Simulation summary

BeMgS2 in Cm, #8, at 300 K
functional: r²SCAN
median free path of the heat carriers: 73 nm
v_median of heat-carrying phonons: 3.7 km/s
median lifetime of heat-carrying phonons: 18 ps

orthorhombic gadolinium orthoaluminate, at 300 K
functional: r²SCAN
median free path of the heat carriers: 83 nm
v_median of heat-carrying phonons: 3.3 km/s
median lifetime of heat-carrying phonons: 22 ps

La3BS6 in Cmc21, #36, at 600 K
functional: r²SCAN
median free path of the heat carriers: 26 nm
v_median of heat-carrying phonons: 2.2 km/s
median lifetime of heat-carrying phonons: 8.6 ps

Zr3PbO8 in I-42m, #121, at 300 K
functional: r²SCAN
median free path of the heat carriers: 1.2 nm
v_median of heat-carrying phonons: 2.5 km/s
median lifetime of heat-carrying phonons: 0.42 ps

SbPoCl in P63mc, #186, at 300 K
functional: r²SCAN+rVV10
median free path of the heat carriers: 13 nm
v_median of heat-carrying phonons: 1.4 km/s
median lifetime of heat-carrying phonons: 9.2 ps

elpasolite Rb2NaAlF6 in Fm-3m, at 300 K
functional: r²SCAN
median free path of the heat carriers: 22 nm
v_median of heat-carrying phonons: 2.5 km/s
median lifetime of heat-carrying phonons: 8.1 ps

LiNbO3-type ScFeO3, at 600 K
functional: r²SCAN+U
median free path of the heat carriers: 19 nm
v_median of heat-carrying phonons: 4.1 km/s
median lifetime of heat-carrying phonons: 4.1 ps

HfZn2O4 in C2/m, #12, at 300 K
functional: r²SCAN
median free path of the heat carriers: 74 nm
v_median of heat-carrying phonons: 2.7 km/s
median lifetime of heat-carrying phonons: 25 ps

Na2K4SbAs in P-6m2, #187, at 300 K
functional: r²SCAN+rVV10
median free path of the heat carriers: 11 nm
v_median of heat-carrying phonons: 1.9 km/s
median lifetime of heat-carrying phonons: 5.1 ps

AlInCu2Te4 in I-4, #82, at 300 K
functional: r²SCAN+rVV10
median free path of the heat carriers: 180 nm
v_median of heat-carrying phonons: 1.9 km/s
median lifetime of heat-carrying phonons: 89 ps

ordered Mg0.75Hg0.25S in P-43m, #215, at 300 K
functional: r²SCAN
median free path of the heat carriers: 20 nm
v_median of heat-carrying phonons: 2.4 km/s
median lifetime of heat-carrying phonons: 6.7 ps

MnZnF6 in P-31c, #163, at 300 K
functional: r²SCAN+U
median free path of the heat carriers: 23 nm
v_median of heat-carrying phonons: 2.6 km/s
median lifetime of heat-carrying phonons: 7.8 ps

Ga2MnMgO6 in R3, #146, at 300 K
functional: r²SCAN+U
median free path of the heat carriers: 76 nm
v_median of heat-carrying phonons: 4.3 km/s
median lifetime of heat-carrying phonons: 14 ps

RuInCa2O6 in P21/c, #14, at 600 K
functional: r²SCAN
median free path of the heat carriers: 15 nm
v_median of heat-carrying phonons: 3.4 km/s
median lifetime of heat-carrying phonons: 3.8 ps

Ba3Si2As4 in C2/c, #15, at 300 K
functional: r²SCAN+rVV10
median free path of the heat carriers: 21 nm
v_median of heat-carrying phonons: 1.8 km/s
median lifetime of heat-carrying phonons: 9.8 ps

hexagonal InGaO3 in P63/mmc, at 600 K
functional: r²SCAN
median free path of the heat carriers: 41 nm
v_median of heat-carrying phonons: 3.4 km/s
median lifetime of heat-carrying phonons: 10 ps

AlSe in P63/mmc, at 300 K
functional: r²SCAN+rVV10
median free path of the heat carriers: 96 nm
v_median of heat-carrying phonons: 2.4 km/s
median lifetime of heat-carrying phonons: 37 ps

lithium indium double tungstate in C2/c, #15, at 300 K
functional: r²SCAN
median free path of the heat carriers: 24 nm
v_median of heat-carrying phonons: 2.4 km/s
median lifetime of heat-carrying phonons: 9.3 ps

MoO2 in Fm-3m, at 600 K
functional: r²SCAN+U
median free path of the heat carriers: 21 nm
v_median of heat-carrying phonons: 5.0 km/s
median lifetime of heat-carrying phonons: 4.3 ps

1T-platinum disulphide, at 300 K
functional: r²SCAN+rVV10
median free path of the heat carriers: 200 nm
v_median of heat-carrying phonons: 3.1 km/s
median lifetime of heat-carrying phonons: 46 ps

Cu3TeS3Cl in R3m, #160, at 300 K
functional: r²SCAN
median free path of the heat carriers: 40 nm
v_median of heat-carrying phonons: 2.0 km/s
median lifetime of heat-carrying phonons: 15 ps

V2FeSe4 in Cm, #8, at 300 K
functional: r²SCAN
median free path of the heat carriers: 22 nm
v_median of heat-carrying phonons: 2.4 km/s
median lifetime of heat-carrying phonons: 8.3 ps

κ-aluminium oxide, at 600 K
functional: r²SCAN
median free path of the heat carriers: 13 nm
v_median of heat-carrying phonons: 5.1 km/s
median lifetime of heat-carrying phonons: 2.2 ps

SnCrO4 in P21/c, #14, at 300 K
functional: r²SCAN+U
median free path of the heat carriers: 62 nm
v_median of heat-carrying phonons: 3.8 km/s
median lifetime of heat-carrying phonons: 14 ps

Pd2Sc2O7 in Fd-3m, at 300 K
functional: r²SCAN
median free path of the heat carriers: 130 nm
v_median of heat-carrying phonons: 4.4 km/s
median lifetime of heat-carrying phonons: 21 ps

CrOCl in Pmmn, at 300 K
functional: r²SCAN+U+rVV10
median free path of the heat carriers: 65 nm
v_median of heat-carrying phonons: 3.9 km/s
median lifetime of heat-carrying phonons: 15 ps

MnMgCa3O6 in R-3c, #167, at 600 K
functional: r²SCAN+U
median free path of the heat carriers: 11 nm
v_median of heat-carrying phonons: 4.2 km/s
median lifetime of heat-carrying phonons: 2.0 ps

LiHgPO4 in P-421m, at 600 K
functional: r²SCAN+rVV10
median free path of the heat carriers: 7.3 nm
v_median of heat-carrying phonons: 2.2 km/s
median lifetime of heat-carrying phonons: 3.9 ps

Y15GdO24 in C2, #5, at 300 K
functional: r²SCAN
median free path of the heat carriers: 130 nm
v_median of heat-carrying phonons: 3.4 km/s
median lifetime of heat-carrying phonons: 29 ps

Ag3NbS4 in P-43m, at 300 K
functional: r²SCAN+rVV10
median free path of the heat carriers: 72 nm
v_median of heat-carrying phonons: 1.5 km/s
median lifetime of heat-carrying phonons: 37 ps

Cr5MgSe8 in F-43m, #216, at 600 K
functional: r²SCAN
median free path of the heat carriers: 21 nm
v_median of heat-carrying phonons: 2.3 km/s
median lifetime of heat-carrying phonons: 7.9 ps

wurtzite-stannite copper zinc tin sulphide, at 300 K
functional: r²SCAN
median free path of the heat carriers: 200 nm
v_median of heat-carrying phonons: 2.3 km/s
median lifetime of heat-carrying phonons: 74 ps